Calculated properties

crystal  case  functional  remark  classical hole capture barrier at charge +1 from the configuration coordinate diagram [eV]  Marcus hole-capture barrier, q = +1 [eV]
monoclinic hafnium oxide  C(O) defect, O site in a shell of 3 Hf, mean radius 2.08 Å, charge states +2 and +1 with net moments of 0 μB and 1 μB respectively, the +2 state being metastable  HISS  one charge is never the lowest (negative U); the spin is unsure; a lower electronic state was found; the host also self-traps holes; such barriers missed their lab check, and real ones can be far lower  0.76  0.74